- Mo(100)|CaO|MnO at −0.3% strain: PBE+U work function Φ 2.60 eV, ordering energy (ΔE_ord) 14.2 meV, in-plane stress of the film -6.97 N/m, work per unit area to separate the interface into two free surfaces 1.57 J m⁻²
- Mo(100)|MgO|MnO at +1.5% strain: PBE work function Φ 2.76 eV, ordering energy (ΔE_ord) 48.0 meV, in-plane stress of the film 4.81 N/m, work per unit area to separate the interface into two free surfaces 2.35 J m⁻²